{"formula": "amorphous mixed oxide of indium, gallium and zinc in the atomic proportions 3:1:1", "case": "O atom (bonded to 3 In and 1 Ga; 2.76 Å from the defect) at an O vacancy holding one H (charge +1; as H on metal; the missing O was bonded to 3 In; nearest metals In at 2.0 Å, In at 2.1 Å, In at 2.3 Å, Zn at 2.8 Å and Ga at 3.3 Å)", "xc": "r²SCAN", "remark": "not checked against measurements; a learned potential made the glass; includes a lasting rearrangement of the glass; without the cell's charged background, about 0.2 eV higher per unit of positive charge; with the core hole its sign may differ", "initial-state O 1s core-level shift (CLS) from the mean O binding energy in the defect-free film [eV]": -0.23, "initial-state chemical shift of the O 1s XPS binding energy from the same atom's defect-free value [eV]": 0.13}
{"formula": "otherwise H-covered Ge(001)-2×1", "case": "reaction Br* + H* → HBr(g) (recombinative desorption) at neighbouring atoms of two dimers in one row (Ge-Br and Sn-H), 2.56 nm² cell", "xc": "HSE06-D3(BJ)//r²SCAN+rVV10", "remark": "r2SCAN+rVV10 missed its lab check on barriers; the saddle may be that of another motion", "activation energy barrier (E_a) [eV]": 1.76, "activation energy of the reverse reaction starting from the adsorbed products [eV]": 0.01, "overall reaction barrier, maximum energy rise from any state to a subsequent state, including product desorption [eV]": 2.18}
{"formula": "gallium zinc oxide (amorphous, 2 Ga per 1 Zn)", "case": "O atom (bonded to 2 Ga and 1 Zn; 3.17 Å from the defect) at an O vacancy (charge 0; the missing O was bonded to 3 Ga; nearest metals Ga at 1.3 Å, Ga at 1.8 Å, Ga at 2.9 Å, Zn at 3.4 Å and Ga at 3.5 Å)", "xc": "r²SCAN", "remark": "not checked against measurements; a learned potential made the glass; includes a lasting rearrangement of the glass; with the core hole its sign may differ", "initial-state O 1s core-level shift (CLS) from the mean O binding energy in the defect-free film [eV]": -0.44, "initial-state chemical shift of the O 1s XPS binding energy from the same atom's defect-free value [eV]": -0.28}
{"formula": "La₂O₃ glass", "case": "reaction La-O + NH3 → La-NH2 + H-O of one molecule with one La-O bond, for one 2.55 Å bond chosen for a low-energy transition state, attacked La bonded to 6 O, leaving O bonded to 4 La at 89°, 94° and 122° to that bond", "xc": "r²SCAN on r²SCAN+rVV10 geometries", "remark": "barely checked against measurements; a learned potential made the glass; other bonds change too; probably about 0.2 eV too low, to judge by coupled cluster on molecules; the search is unsure in glasses with a metal; next to no barrier is left with zero-point energy; the attacked bond doesn't fully break", "reaction barrier measured from the molecule's most stable state beside the bond [eV]": 0.09}
{"formula": "the reaction CH3OH* → CH2OH* + H* on Rh(211) precovered with 5.6 Cl per nm²", "case": "1.07 nm² cell", "xc": "rev-vdW-DF2", "remark": "not checked against measurements", "reaction energy for separately adsorbed reactants and products [eV]": 0.21}
{"formula": "stibnite (antimony sulfide)", "case": "H_S, 4c site, 3 antimony neighbours, average distance 2.75 Å, chemical potentials fixed at the pure-element values", "xc": "HSE06", "remark": "not checked against measurements", "formation energy with the Fermi level at midgap [eV]": 1.05, "stable charge state q at midgap E_F [e]": 1, "energy of formation for net charge +1 with the electron chemical potential at the VBM [eV]": 0.13, "energy of formation for net charge -1 with the electron chemical potential at the VBM [eV]": 2.81}
{"formula": "HCOOH* dissociation to CHOH* and O* on the Ir(211) surface at a Cp precoverage of 1.6 nm⁻²", "case": "surface cell area 1.82 nm²", "xc": "r²SCAN+rVV10//rev-vdW-DF2", "remark": "the same calculation in rev-vdW-DF2 missed its lab check on clean surfaces' barriers; any barrier to entering the layer is left out", "saddle-point energy with respect to the gaseous reactant [eV]": -0.59}
{"formula": "HfZrO4", "sg": "Pc", "case": "Ga on Hf's site next to W on Hf's site, an ordered alloy, in its lowest form at each charge", "xc": "r²SCAN", "remark": "the supercell may bias an open shell's anisotropy; not checked against measurements", "algebraically smallest eigenvalue of P_ij, the elastic dipole tensor, in the -1 charge state with E_F at the valence-band edge (positive if the crystal expands) [eV]": -5.7, "intermediate principal component of the defect elastic dipole in charge state -1, Fermi energy at the valence-band maximum, positive for a defect that expands the host [eV]": -5.1, "P_1 in the -1 charge state for E_F = E_v (elastic dipole principal values ordered P_1 ≥ P_2 ≥ P_3, positive for dilatation of the crystal) [eV]": -0.6}
{"formula": "one H atom on free-standing monolayer h-BN with a single N vacancy", "case": "the relaxed defect's two sides differ, and one is called the upper", "xc": "HSE06-D3(BJ) on r²SCAN+rVV10 geometries", "remark": "r2SCAN+rVV10 missed the one such barrier measured; partly strain, at r2SCAN+rVV10's lattice constant", "transition-state energy for permeation relative to the free atom [eV]": -2.24, "energy relative to ½ H₂ at the transition state for passing through [eV]": 0.02, "transition-state energy for passing through, relative to an adatom on the pristine sheet [eV]": -2.21}
{"formula": "shorted Hf₀.₅Zr₀.₅O₂ FeCAP (Pca21 phase, (001) orientation) with TaC(110) on both sides", "case": "thickness: 8 cation planes, alloy: ordered, electrodes: TaC (B1) strained to the film, model: abrupt single-domain, P reference: cubic fluorite", "xc": "PBEsol with a finer k-mesh on r²SCAN+rVV10 geometries", "remark": "the same calculation in r2SCAN+rVV10 missed its lab check; includes any change in the interface's bonding", "n-type Schottky barrier for P away from the electrode relative to P toward it [eV]": 1.19}
{"formula": "intermediate of the gas-phase silylation Pt(CH3)2(cod) + SiHCl3 → Pt(SiCl3)(CH3)(cod) + CH4", "case": "singlet, whose only reacting bonds are the old Pt-C and the new Pt-Si; cod: 1,5-cyclooctadiene", "xc": "ωB97X-D3(BJ)", "separation of the hydrogen and carbon atoms between which the reaction forms a bond [Å]": 2.47, "hydrogen-carbon bond order from Mayer analysis for the bond that the reaction forms": 0.03}
{"formula": "EtCpH adsorbed on Al/Ru-terminated RuAl(110)", "case": "EtCpH: 1-ethylcyclopentadiene", "xc": "optB88-vdW//rev-vdW-DF2", "remark": "the same calculation in rev-vdW-DF2 missed its lab check", "adsorption energy E_ads (negative = bound) [eV]": -2.05, "formation energy (reference species: CH₄(g), H₂(g)) [eV]": 5.03}
{"formula": "(CH3)3CNH2 adsorbed on Ru(0001) precovered with 1.9 (MeCp) per nm²", "case": "1.59 nm² cell", "xc": "r²SCAN+rVV10//rev-vdW-DF2", "remark": "the same calculation in rev-vdW-DF2 missed its lab check on clean surfaces", "adsorption energy E_ads (negative = bound) [eV]": -1.27}
{"formula": "BPSG with an atomic ratio B:P:Si = 3:2:14 (modeled as Si₂₈B₆P₄O₇₅)", "case": "reaction Si-O + H2S → Si-SH + H-O of one molecule with one Si-O bond, at one 1.6 Å bond picked for a low product, with the attacked Si bonded to 4 O, and the leaving O to 1 B and 1 Si at an angle of 140° to the bond, at the transition state", "xc": "r²SCAN+rVV10", "remark": "the glass is a bond-switching model", "attacked-Si Bader charge [e]": 3.14, "net Bader charge on the departing O [e]": -1.52, "net Bader charge on the reacting molecule's S [e]": -0.48, "q_Bader(transferred H) [e]": 0.52}
{"formula": "InGaZnO₄ in the amorphous phase", "case": "O atom (bonded to 3 In and 1 Zn; 2.67 Å from the defect) at an O vacancy with one H 2.4 Å away (charge -1; as H on metal; the missing O was bonded to 3 In and 1 Ga; the metals nearest to the vacant site are Ga at 1.4 Å, In at 1.9 Å, In at 2.1 Å, In at 2.5 Å and Ga at 3.4 Å)", "xc": "LAK on r²SCAN geometries", "remark": "such values missed their lab check; a learned potential made the glass; it may ionize in a larger cell; metals trap two of the electrons, and in HSE06 such forms are almost never as stable as charge +1", "¹⁷O quadrupolar coupling constant C_Q [MHz]": 1.48}
{"formula": "F-43m AlP host with tellurium incorporated at 3.12% of the phosphorus lattice positions (7.6×10²⁰ cm⁻³)", "case": "without spin-orbit coupling, periodic arrangement of neutral dopant atoms, undoped bulk r2SCAN cell dimensions", "xc": "r²SCAN", "remark": "the same calculation in HSE06 missed its lab check", "electron optical effective mass [mₑ]": 0.414, "bare free-carrier plasmon energy [eV]": 1.59}
{"formula": "SiFI₃* → SiFI₂* + I* on the Si/Ti-terminated C54-TiSi₂(131) surface (lattice parameters a < b < c)", "xc": "rev-vdW-DF2", "remark": "this method missed its lab check; it probably has a faster way to split; no saddle, as the path falls straight to the products; the top lies below the separated reactants or products", "peak energy of the proposed reaction pathway with respect to the gaseous reactant [eV]": -2.73}
{"formula": "rutile SnO2", "sg": "P42/mnm", "case": "Pd on Sn's site, charge -1, spin 1/2, about C2h symmetry, nucleus: Sn with 6 O at 2.00 to 2.08 Å, 3.19 Å from the atom with the most spin, mean of 2 alike", "xc": "DD-PBE0 on HSE06 geometries", "net spin within the atom's Voronoi cell [electrons]": 0.002}
{"formula": "gallium zinc oxide (amorphous, 1 Ga per 2 Zn)", "case": "Zn atom (bonded to 4 O; 2.37 Å from the defect) at an O vacancy (charge 0; the missing O was bonded to 1 Ga and 3 Zn; nearest metals Ga at 1.4 Å, Zn at 2.0 Å, Zn at 2.4 Å, Zn at 2.5 Å and Ga at 3.4 Å)", "xc": "LAK on r²SCAN geometries", "remark": "such values missed their lab check; a learned potential made the glass; includes a lasting rearrangement of the glass", "nuclear quadrupole coupling constant C_Q of ⁶⁷Zn [MHz]": 24.3}
{"formula": "amorphous ZrO₂ on an amorphous Al₂O₃ substrate", "case": "O atom (bonded to 3 Zr at 2.02 to 2.12 Å; 2.7 Å from the defect's centre; 4.3 Å into the amorphous ZrO2 from the interface) at an O vacancy (charge +1; spin moment 1 μB; 5.6 Å into the amorphous ZrO2 from the interface) in a stack", "xc": "HSE06 ΔSCF", "remark": "atoms' shifts narrowly missed their lab check; one small model of the interface; the mean of any spin-split line; includes a wider rearrangement of the stack", "O 1s binding energy shift with respect to the same atom without the defect [eV]": 0.17}
{"formula": "Si-O bond breaking by H2O in the water-solvated Si(OH)₂F-OSiH₃ cluster model of SiO₂", "case": "1 extra explicit H2O, pure water, associative mechanism", "xc": "ωB97M-V/C-PCM//B3LYP-D4", "remark": "this method missed its lab check; in ωB97M-V/SMD it lies below a neighboring minimum, so is no barrier from that side", "free energy at 25 °C of the third activated complex (cleavage of the Si-O bond) with the separated reactants taken as zero [kJ/mol]": 52.8}
{"formula": "cubic ordered Mg₀.₁₂₅Zn₀.₈₇₅Se", "sg": "F4̄3m, no. 216", "case": "Al_Zn, ordered alloy, 24g site, 4 Se neighbours at a mean 2.46 Å", "xc": "HSE06", "d_NN(Al–Se) at q = +1 [Å]": 2.40, "magnitude of the Al displacement from its lattice site for defect charge +1 [Å]": 0.01}
{"formula": "tetragonal SnO₂ (P42/mnm) with 4.17% of the Sn atoms replaced by V (1.1×10²¹ cm⁻³)", "case": "without spin-orbit coupling, periodic arrangement of neutral dopant atoms, undoped bulk r2SCAN cell dimensions", "xc": "LAK on r²SCAN geometries", "remark": "not checked against measurements", "fraction of the conduction band edge state on vanadium [%]": 0.8, "energy of the minority-spin conduction band edge relative to the majority-spin edge [eV]": 0.002}
{"formula": "low-cristobalite SiO₂(101) carrying 4.9 single (Q³) SiOH groups per 100 Å²", "case": "reaction O-GeH3* + NH3 → O-GeH2(NH2)* + H2 (co-reactant's ligand exchange; following O-H* + Ge2H6 → O-GeH3* + GeH4; the grafted Ge is bonded to one O of the surface; GeH3 = germyl), 1.63 nm² supercell", "xc": "HSE06-D3(BJ)//r²SCAN+rVV10", "remark": "not checked against measurements", "pre-reaction adsorption energy (negative = energetically favorable) [eV]": -0.71, "reaction energy from separated reactants to separated products [eV]": -0.31, "energy of reaction with all products still adsorbed, relative to the isolated reactants [eV]": -0.39, "energy of desorption of the volatile reaction product [eV]": 0.07}
{"formula": "clean Ge(111)-2×2 with adatoms", "case": "reaction Si2Cl6(g) → SiCl3* + SiCl3* (dissociative adsorption; SiCl3 goes to the Ge rest atom and SiCl3 to the Ge adatom) at an adatom and the nearest rest atom (bare Ge and bare Ge), 1.66 nm² cell", "xc": "rev-vdW-DF2//r²SCAN+rVV10", "remark": "not checked against measurements", "ΔE_ads before reaction (negative if bound) [eV]": -0.48, "reaction energy relative to the separated reactants [eV]": -1.39}
{"formula": "amorphous mixed oxide of indium, gallium and zinc in the atomic proportions 5:1:3", "case": "O atom (neighbours In at 2.05 Å (which has 5 O), Zn at 2.05 Å (4 O), Zn at 2.06 Å (4 O), In at 2.16 Å (5 O); 2.5 Å from the defect) at an O vacancy (charge +2; the missing O was bonded to 2 In and 2 Zn; nearest metals In at 2.3 Å, In at 2.5 Å, Zn at 2.5 Å, Zn at 2.7 Å and Zn at 2.8 Å), broadened by 1 eV, energy scale aligned to the experimental peak of ZnO", "xc": "r²SCAN with half a core hole", "remark": "not checked against measurements; a learned potential made the glass; includes a lasting rearrangement of the glass", "peak absorption cross section at the oxygen K edge (1st peak out of 3) [Mb]": 1.23, "O K-edge absorption cross section at the 2nd of 3 peaks [Mb]": 0.86, "σ_peak (O K-edge XAS, peak 3 of 3) [Mb]": 0.75}
{"formula": "otherwise H-covered Si(001)-2×1", "case": "band of the Si-Si stretch of SiH3 bonded to Si (mixed with the motion of the slab's own bonds; one mode per cell) at the reacting site after the step Si2H6(g) → SiH3* + SiH3* (at the two atoms of one dimer (bare Si and bare Ge)), 2.4 nm² cell", "xc": "PBEsol", "remark": "not checked against measurements; the product may have lower forms", "out-of-plane IR intensity per cell [km/mol]": 0.0}
{"formula": "TaCl₅(ads) on Al₃Ta(110) (Al-term., 5.0 C₂H₅/nm² preadsorbed)", "case": "surface cell area 1.4 nm²", "xc": "rev-vdW-DF2", "Bader charge on the adsorbate (net) [e]": -0.07, "adsorption-induced work function change [eV]": 0.20, "highest harmonic wavenumber of the adsorbate [1/cm]": 399}
{"formula": "tetragonal ordered In₀.₅Al₀.₅P", "sg": "P4̄m2, no. 115", "case": "Ru_In", "xc": "HSE06", "full width at half maximum of the emission band at 300 K for hole capture at charge -1 [eV]": 0.25}
{"formula": "gaseous MoCl4(OMe)", "case": "name: tetrachloro(methoxo)molybdenum", "xc": "CCSD(T)//ωB97X-D3(BJ)", "remark": "not checked against measurements", "first adiabatic ionization energy [eV]": 8.50, "VEA [eV]": 3.11, "electron affinity E(optimized neutral) − E(optimized anion) [eV]": 3.66, "vertical detachment energy of the anion [eV]": 3.90}
{"formula": "F/4H-SiC(112̄0) at 11.2 F per nm², starting from the bare surface", "case": "removal of one surface atom as SiF4(g), 1.07 nm² surface cell", "xc": "RPBE//r²SCAN+rVV10", "remark": "not checked against measurements; a rebuilt layer, which a real surface needn't reach; an upper bound", "energy of removal at the most favourable site found, using surface ligands where any are needed [eV]": 2.11}
{"formula": "antiferrodistortive STO", "case": "Ag_Ti, total magnetization (μB): 1 for q = -2, 0 for q = -3", "xc": "HSE06", "remark": "depends on the cell's size; may include a distortion of the host itself; from an extrapolated curve; such barriers missed their lab check, and real ones can be far lower", "classical barrier for hole capture at charge state -3 (configuration-coordinate diagram) [eV]": 0.31}